r²SCAN gives B on Ga's site next to interstitial F in wurtzite GaN (P63mc) (charge 0, C1 but nearly Cs symmetry) a B-F bond distance at the defect site of 1.382 angstrom and a net μ_spin of 1 μB.